Simulation summary

r2SCAN + one-dimensional multiphonon theory with HSE06 coupling gives Mg on Si's site next to interstitial Li in alpha-quartz SiO2 in P3221 (net spin 1 μB at charge +2 and 2 μB at charge +1, in a metastable form at charge +1) (remark: it has rearranged away from the named sites; the same atoms are lower as another defect; a lower electronic state was found; one vibration describes it poorly; one charge would lose its carrier to a band; from an extrapolated curve; other routes probably dominate; such values missed their lab check badly, and real capture can be far faster) a σn (direct multiphonon, 300 K, q = +2) of 2.2e-18 cm².
rev-vdW-DF2 gives an ordered monolayer of the thiol C7H8S (R-SH → RS* + H*, R = benzyl, H* on a surface anion) on adsorbate-free GaN(10-10) (Γ = 3.04 molecules nm⁻², 1/cell) (remark: this kind of calculation missed its lab check; such changes were mostly too negative) a work function change upon coating (vacuum level shift, no band bending) of -1.13 eV.
rev-vdW-DF2 gives Al/Ru-terminated RuAl(110) with H in a subsurface interstitial position (weakest-bound of 8 H_ads per cell (10.5 nm⁻²) taken to its lowest-energy H_sub site ≤ 2.15 Å deep, the rest remaining H_ads) (remark: this method missed its lab check on pure metals) an energy relative to the H adatom of 0.94 eV.
r2SCAN predicts that Mn at the Σ7 (321)[-111] symmetric tilt grain boundary in bcc Mo (Γ = 1/0.93 atoms/nm²) (remark: not checked against measurements) has a FS segregation energy with the solute in its most stable site on either fracture surface, substitutional site in bulk Mo as zero (negative = bound) of -0.88 eV.